Calculated properties

Q: What does RPBE//rev-vdW-DF2 give for the reaction SiCl2N(C(CH3)(NCH3))(CH3)* → SiClN(C(CH3)(NCH3))(CH3)* + Cl* on Ni/Si-terminated NiSi(111) (remark: not checked against measurements)?
A: The reaction energy (each species adsorbed separately) is -0.37 eV.

Q: What does optB88-vdW//r2SCAN+rVV10 give for the reaction OctSH → C8H17S* + H* (by C-H scission; OctSH = 1-octanethiol) on Mo(110) (clean surface) (in-plane cell area 1.54 nm²) (remark: not checked against measurements)?
A: The reaction energy (from the separated reactants to the adsorbed products) is -2.42 eV.

Task: estimate the optB88-vdW//rev-vdW-DF2 result for the reaction CH3C* → CH3* + C* on Al-terminated γ-TiAl(110) (remark: not checked against measurements).
Answer: reaction energy (each species adsorbed separately) 0.27 eV

Task: estimate the optB88-vdW//rev-vdW-DF2 result for the bond scission of adsorbed SiICH₃ that gives CH₃* and SiI* on the Si-terminated (101̄2) surface of TaSi₂ (remark: not checked against measurements).
Answer: reaction energy (each species adsorbed separately) -0.31 eV

Task: estimate the ωB97M-V//r2SCAN+rVV10 result for the reaction OH* + OctPO3H2 → C8H18O3P* + H2O (OctPO3H2 = octylphosphonic acid) on methylated amorphous SiO2 (a model of SiOCH), with 2.8 Si-CH3 and 1.4 OH per nm² (2.90 nm² cell) (remark: not checked against measurements; one patch of a glass that a learned potential made; the slab may have a lower form).
Answer: reaction energy (from the separated reactants to the adsorbed products) -1.08 eV, reaction energy (from the separated reactants to the separated products) -0.59 eV and desorption energy of the gaseous product 0.49 eV

Task: estimate the rev-vdW-DF2//r2SCAN+rVV10 result for the reaction Ru(tmm)(CO)3 → Ru(tmm)(CO)2* + CO* (Ru(tmm)(CO)3 = tricarbonyl(trimethylenemethane)ruthenium) at a full inhibitor layer of 1,2,4-triazole (bound by triazole → C2H3N3*; 3.8 per nm²) on Ru(0001) (clean surface) (in-plane cell area 1.57 nm²) (remark: not checked against measurements; the inhibitors move aside, over an unknown barrier).
Answer: reaction energy (from the separated reactants to the adsorbed products) -0.88 eV

Task: estimate the RPBE//rev-vdW-DF2 result for the bond scission of adsorbed CH₂OH that gives CH₂* and OH* on the Si-terminated (111) surface of CoSi₂ (remark: not checked against measurements).
Answer: reaction energy (each species adsorbed separately) -0.93 eV

Q: What does ωB97M-V//r2SCAN+rVV10 give for the ligand transfer F* + HBr → Br* + HF, which hands Br to a top Zr atom (originally bonded to 5 F and 3 O) on fluorine-terminated m-ZrO₂(1̄11) with a F surface density of 18.0 nm⁻² (1.33 nm² slab cell) (remark: not checked against measurements; the ligand ends on another atom; the starting site has a lower form; the surface is metastable, as it has a lower form)?
A: The reaction energy (from the separated reactants to the separated products) is 0.29 eV.

Q: What does rev-vdW-DF2 give for the bond scission of adsorbed OBO that gives BO* and O* on iridium (211) (remark: not checked against measurements)?
A: The reaction energy (each species adsorbed separately) is 0.21 eV.

Task: estimate the rev-vdW-DF2 result for SiI₄(ads) → SiI₃(ads) + I(ads) on Si-terminated NiSi₂(111) (remark: not checked against measurements; an adsorbate has partly split).
Answer: reaction energy (each species adsorbed separately) -1.18 eV

Q: What does rev-vdW-DF2 give for the reaction Cu(Cp)* + H* → Cu* + CpH* on Al-terminated θ-CuAl2(001) (remark: this method puts whole depositions too far uphill; the surface itself rearranges)?
A: The reaction energy (each species adsorbed separately) is -0.35 eV.

Q: What does rev-vdW-DF2//r2SCAN+rVV10 give for the reaction [C5H7O2]* + Ru(chd)(CO)3 → [C5H7O2]Ru(chd)(CO)2* + CO (Ru(chd)(CO)3 = tricarbonyl(1,3-cyclohexadiene)ruthenium) at a full inhibitor layer of acetylacetone (enol) (bound by Hacac + NH2* → C5H7O2* + NH3; 3.4 per nm²) on a-Si₃N₄ slab terminated by NH₂ (4.3 nm⁻²) and NH (4.3 nm⁻²) (in-plane cell area 1.16 nm²) (remark: not checked against measurements; its edge-sharing tetrahedra may be unusually reactive; one patch of a glass that a learned potential made; the slab has a lower form)?
A: The reaction energy (from the separated reactants to the adsorbed products) is 0.66 eV and the reaction energy (from the separated reactants to the separated products) is 0.82 eV.

Q: What does HSE06-D3(BJ)//r2SCAN+rVV10 with a CCSD(T) cluster correction give for the etch step (*Si)SiBr3 → *SiBr + SiBr2(g) (SiBr2 leaving; once the site has reacted with 2 HBr) on (2×1) Si(100) with Br on every dimer atom, one each (1.18 nm² slab cell) (remark: r2SCAN+rVV10 missed its lab check on desorption; includes the strain of a crowded layer)?
A: The reaction energy (to the separated products) is 0.72 eV and the desorption energy of the gaseous product is 0.56 eV.

Q: What does RPBE//rev-vdW-DF2 give for the reaction CH2CN* → CHCN* + H* on Co(0001) (remark: not checked against measurements)?
A: The reaction energy (each species adsorbed separately) is 0.30 eV.

Task: estimate the optB88-vdW//rev-vdW-DF2 result for the decomposition SiCl₂CH₂CHCH₂* → SiClCH₂CHCH₂* + Cl* over MnP-structured RhSi (011), Si termination, axes b < a < c (remark: not checked against measurements).
Answer: reaction energy (each species adsorbed separately) -0.43 eV

Task: estimate the optB88-vdW//rev-vdW-DF2 result for the dissociation step CH₃OH(a) → CH₃(a) + OH(a) on the Si-terminated C49-TiSi₂(021) slab (bulk cell with a < c < b) (remark: not checked against measurements).
Answer: reaction energy (each species adsorbed separately) -2.24 eV